When Au1 Co2 Sc5 in No. 140 is calculated with r2SCAN, the average volume of scandium atoms by Bader partitioning is 12.8 Å³, the average volume of cobalt atoms by Bader partitioning is 24.4 Å³ and the average volume of gold atoms by Bader partitioning is 38.6 Å³.
When Bi2 Mn1 Y6 in No. 189 is calculated with r2SCAN+rVV10, the average volume of yttrium atoms by Bader partitioning is 21.3 Å³, the average volume of manganese atoms by Bader partitioning is 41.0 Å³ and the average volume of bismuth atoms by Bader partitioning is 45.4 Å³.
When Bi1 Fe6 Y12 in No. 204 is calculated with r2SCAN, the average volume of yttrium atoms by Bader partitioning is 21.2 Å³, the average volume of iron atoms by Bader partitioning is 28.3 Å³ and the average volume of bismuth atoms by Bader partitioning is 48.4 Å³.
When Ba3 Ga9 Pd2 in No. 71 is calculated with r2SCAN, the average volume of barium atoms by Bader partitioning is 27.4 Å³, the average volume of palladium atoms by Bader partitioning is 22.5 Å³ and the average volume of gallium atoms by Bader partitioning is 21.5 Å³.
When Ba3 Ga3 Ir2 in No. 63 is calculated with r2SCAN, the average volume of barium atoms by Bader partitioning is 29.1 Å³, the average volume of iridium atoms by Bader partitioning is 29.4 Å³ and the average volume of gallium atoms by Bader partitioning is 23.4 Å³.
When O2 Si1 in No. 13 is calculated with r2SCAN, the average volume of silicon atoms by Bader partitioning is 2.7 Å³ and the average volume of oxygen atoms by Bader partitioning is 18.3 Å³.
When VFePt3 in C2/c is calculated with r2SCAN, the average volume of vanadium atoms by Bader partitioning is 9.3 Å³, the average volume of iron atoms by Bader partitioning is 10.3 Å³ and the average volume of platinum atoms by Bader partitioning is 17.4 Å³.
We ran r2SCAN on Ca3Zn6Sn5 in Pmmn and found that its average volume of calcium atoms by Bader partitioning is 15.1 Å³, its average volume of zinc atoms by Bader partitioning is 19.1 Å³ and its average volume of tin atoms by Bader partitioning is 31.1 Å³.
When Au8 Mg1 Zn2 in No. 12 is calculated with r2SCAN, the average volume of magnesium atoms by Bader partitioning is 5.6 Å³, the average volume of gold atoms by Bader partitioning is 19.6 Å³ and the average volume of zinc atoms by Bader partitioning is 11.2 Å³.
When La3CuIn3 in C2/m is calculated with r2SCAN, the average volume of lanthanum atoms by Bader partitioning is 26.8 Å³, the average volume of copper atoms by Bader partitioning is 22.1 Å³ and the average volume of indium atoms by Bader partitioning is 34.3 Å³.
When LaIr in Pnma is calculated with r2SCAN, the average volume of lanthanum atoms by Bader partitioning is 21.4 Å³ and the average volume of iridium atoms by Bader partitioning is 26.6 Å³.
When Ca3Ni4P4 in Immm is calculated with r2SCAN, the average volume of calcium atoms by Bader partitioning is 12.4 Å³, the average volume of nickel atoms by Bader partitioning is 14.2 Å³ and the average volume of phosphorus atoms by Bader partitioning is 20.0 Å³.
We ran r2SCAN on Li3 Nb1 O4 in No. 217 and found that its average volume of lithium atoms by Bader partitioning is 2.9 Å³, its average volume of niobium atoms by Bader partitioning is 9.0 Å³ and its average volume of oxygen atoms by Bader partitioning is 14.1 Å³.
We ran r2SCAN on Ba1 Ir2 Sn2 in No. 139 and found that its average volume of barium atoms by Bader partitioning is 24.2 Å³, its average volume of iridium atoms by Bader partitioning is 25.8 Å³ and its average volume of tin atoms by Bader partitioning is 20.4 Å³.
When B1 Pd6 Y2 in No. 166 is calculated with r2SCAN, the average volume of yttrium atoms by Bader partitioning is 13.6 Å³, the average volume of palladium atoms by Bader partitioning is 18.6 Å³ and the average volume of boron atoms by Bader partitioning is 6.8 Å³.
When As2 Ca6 N1 O1 in No. 123 is calculated with r2SCAN, the average volume of calcium atoms by Bader partitioning is 14.2 Å³, the average volume of arsenic atoms by Bader partitioning is 44.7 Å³, the average volume of oxygen atoms by Bader partitioning is 15.3 Å³ and the average volume of nitrogen atoms by Bader partitioning is 18.2 Å³.